Calculated properties

We ran DFT-r2SCAN on Zr3Ir2PdZn2Al (Amm2) and found that its unscreened Drude plasma energy is 3.55 eV, its minimum unscreened plasma energy over polarizations is 2.95 eV, its first (lowest) plasmon energy is 15.15 eV, its solar absorptance of an opaque sample is 42 %, its luminous transmittance of a 10 nm thick film is 19 % and its spectral width of the hyperbolic regime is 0.00 eV.

When Pt2Au2Zn3 (C2/m) is calculated with DFT-r2SCAN, the density of states at the Fermi level with spin-orbit coupling is 0.26 per eV per atom.

We ran DFT-r2SCAN on Mo3Mn8Si8 (Pnma) and found that its mean Bader charge on molybdenum atoms is 0.35 e, its mean Bader charge on manganese atoms is 0.36 e and its mean Bader charge on silicon atoms is -0.49 e.

When IrCu4Zn5 (P4/mmm) is calculated with DFT-r2SCAN, the density of states at the Fermi level with spin-orbit coupling is 0.25 per eV per atom and the spin-orbit-corrected cohesive energy E_coh is 3.07 eV atom⁻¹.